Simulation summary

| crystal | space group | theory | K0 [GPa] |
|---|---|---|---|
| AlAsGe | P3m1 | r2SCAN | 73 |
| GeRu₂Ti | P6₃/mmc | r²SCAN+rVV10 | 217 |
| Cu₃LiRe₆S₂Se₆Te₃ | R-3c | r2SCAN | 41 |
| O₈W₃Zn₂ | P6₃mc | r2SCAN | 199 |